Simulation summary

Calculations on Pb2GeSe3 [P-3m1, #164] (+1% (10-10) biaxial strain) with MACE-MPA-0 (machine-learned potential) yield an energy relative to the unstrained structure of 1.207 meV/atom and a mean biaxial stress (tension positive) of 0.704 GPa.
Calculations on rutile TiO2 with MACE-MPA-0 (machine-learned potential) yield a lowest q = 0 optical phonon frequency ν_opt (minus sign if imaginary) of -111.9 cm⁻¹.